Calculated properties

* CsKNa$_{2}$S$_{2}$ (P4mm): r2SCAN0 calculated lowest direct bandgap 4.421 eV
* HfNi5 (Cmmm), -3% biaxial strain in the (100) plane: DFT (r2SCAN) (remark: doubtful: the average over energy may be far from the value at the Fermi level itself, and can even change the other way) near-Fermi-level density of states (DOS, window half-width ≈ 0.2 eV) 0.938 states/eV per atom
* Mo$_{2}$IrAl$_{9}$ (P312): r2SCAN+SOC atomic volume 15 Å³ per atom
* CdZn4SSe4 (R3m): GAM atomic volume 25 Å³ per atom
* NiAuSn$_{2}$ (P$\bar{3}$m1): LDA (VWN) near-Fermi-level density of states (DOS, window half-width ≈ 0.4 eV) 0.466 states/eV per atom
* In2ZrN2 (R-3m): rVV10 bulk modulus B 49 GPa
* ZrNiP (P$\bar{6}$m2): rSCAN formation energy per atom -1.3 eV per atom
* Hf$_{2}$S$_{3}$Se (P$\bar{3}$m1): HSE06+D3(BJ) calculated bandgap 1.2 eV
* HfSn$_{2}$O$_{6}$ (Cm): DFT (r2SCAN) avg. NN distance at the Sn site (6 neighbors) 2.073 Å
* Pb$_{3}$CdS$_{2}$Se$_{2}$ (R3m): DFT-PBEsol θ$_{D}$^el 201.7 K
* MgCdZn$_{2}$Te$_{4}$ (P$\bar{4}$2m): DFT (LDA) formation energy per atom -0.5 eV per atom
* Cd$_{2}$MgZn$_{3}$O$_{6}$ (P1): DFT (r2SCAN) formation energy per atom -1.7 eV per atom
* Ga2Al2As3Bi (Cmm2): DFT (LDA) atomic volume 24 Å³ per atom
* ZrTaSi (I4/mmm): DFT (LDA) near-Fermi-level density of states (DOS, window half-width ≈ 0.4 eV) 0.524 states/eV per atom
* Cs2RbI3 (P-3m1): DFT-PBEsol atomic volume 53 Å³ per atom
* Sr$_{2}$RuH$_{6}$ (Fm$\bar{3}$m), +3% (001) biaxial strain, out-of-plane dimension fixed: DFT-PBEsol (remark: without LO-TO splitting) top zone-centre optical mode 1760 cm-1
* LaNbSi$_{3}$ (P6$_{3}$/mmc): PET-OMAD-S (machine-learned potential) (remark: without LO-TO splitting) top zone-centre optical mode 489 cm-1
* pyrochlore Lu$_{2}$Hf$_{2}$O$_{7}$ (Fd$\bar{3}$m): DFT-PBEsol atomic volume 13 Å³ per atom
* K$_{4}$AuBr$_{2}$Cl (P2/m): RS-DDH calculated bandgap 5.2 eV
* KTlAgTaSe$_{4}$ (I222), in the KTlInTaSe$_{4}$ lattice: hybrid DFT (HSE06) calculated bandgap 2.1 eV
* La2GaSi2Ge (P-6m2): hybrid DFT (HSE06) near-Fermi-level density of states (DOS, window half-width ≈ 0.2 eV) 0.533 states/eV per atom
* HfPdCuIn (F-43m): SevenNet-l3i5 (machine-learned potential) atomic volume 17 Å³ per atom
* Ru$_{2}$N (R$\bar{3}$m), at p = 8 GPa: PET-OMat-S (machine-learned potential) minimum optical phonon frequency ω$_{min}$ at the Γ point (imaginary modes negative) 148.2 cm-1
* HfTiRuN$_{3}$ (I4mm), in the HfTiNbN$_{3}$ lattice: r2SCAN+SOC near-Fermi-level density of states (DOS, window half-width ≈ 0.2 eV) 0.258 states/eV per atom
* MgIr2In (Fm-3m): PBEsol+SOC near-Fermi-level density of states (DOS, window half-width ≈ 0.2 eV) 0.367 states/eV per atom, Fermi velocity averaged over the Fermi surface 6.960 10⁵ m/s
* Ag3AsO4 (P-43n), +3% biaxial strain in the (001) plane: DFT-PBEsol (remark: without LO-TO splitting) top zone-centre optical mode 726 cm-1
* BaGa$_{2}$O$_{4}$ (P6$_{3}$22): DFT-PBEsol conduction-band effective mass 0.35 mₑ
* LiCu$_{2}$Ge (Fm$\bar{3}$m): DFT (r2SCAN) λ 0.373, electron mean free path λ (300 K) 14.57 nm
* Cs$_{2}$SeI$_{4}$ (I4/mmm): hybrid DFT (HSE06) minimum optical phonon frequency ω$_{min}$ at the Γ point (imaginary modes negative) 18.04 cm-1
* MgTiZr2C (P4/mmm), on the lattice of MgScZr2C: SCAN calculated bandgap 0.0 eV
* Na$_{2}$Li$_{2}$TiO$_{4}$ (C2/m): DFT (r2SCAN) atomic volume 11 Å³ per atom
* Nb$_{2}$PtAu (P4/mmm): HSEsol+SOC calculated bandgap 0.0 eV